Simulation summary

Formula	Space group	Case	Theory	Remark	me* [m₀]
TiSn3S3Se5	Pm, #6	nanosheet, thickness of 2 layers	rVV10	doubtful: the gap is so narrow that the bands may be inverted	0.54
manganese aluminum silicide (MnAlSi)	Pnma, #62	-	PBEsol	doubtful	1.24
Y2VAsO8	I-4m2, #119	-	PBEsol	-	2.13
scandium indium zinc selenide (ScInZnSe3)	P21/m, #11	-	TASK	-	0.96
Li2SiF6	P321	-	r2SCAN	-	0.66
LiSbO2	P4/nmm	-	r2SCAN	-	0.29
ordered Cd0.5Zn0.5Se	Pmn21, #31	-	HSE12s	-	0.13
scandium aluminum indium nitride (Sc4AlInN6)	Cmmm, #65	-	HSE06	-	0.31
InAl4As4Sb	Cm, #8	-	LAK	-	0.12
Cu6V2S4TeSe3	Cm, #8	-	r2SCAN	doubtful	1.61
BaAl2Ga2O7	P63/m	-	LDA	-	0.37
Cs2NaLiGe2F12	C2, #5	-	AM05	-	0.66
CaGa2AsPO7	R3	-	HSE06	-	1.98
titanium ruthenium oxide (TiRuO3)	P21/m, #11	-	rev-vdW-DF2	doubtful	1.19
MgZn3STe3	Pm, #6	-	HSE06	-	0.18
BaZrWN4	P21/m	-	r2SCAN	-	1.07